First-principles data

Task: estimate the r2SCAN meta-GGA result for HfFe$_{4}$P$_{2}$ in P4$_{2}$/mnm, No. 136.
Answer: volumetric mass density 8.70 g/cm^3, formation energy ΔE$_{cp}$ relative to the most competing phases 7 meV per atom, cohesive energy E$_{c}$ 5.11 eV per atom and N(E$_{F}$) 0.56 per eV per atom

Task: estimate the r2SCAN meta-GGA result for perovskite LaErO$_{3}$.
Answer: enthalpy of formation -3.82 eV per atom

Task: estimate the r2SCAN meta-GGA result for NdPd2Ag3 in #44.
Answer: volumetric mass density 9.96 g/cm^3, formation energy ΔE$_{cp}$ relative to the most competing phases -1 meV per atom and N(E$_{F}$) 0.29 per eV per atom

Task: estimate the MPB, on r²SCAN with the gap of HSE06 result for AgCuAl2Se4 in I-42m.
Answer: minimum center-to-center spacing of two waveguides at a wavelength of 1310 nm 1363 nm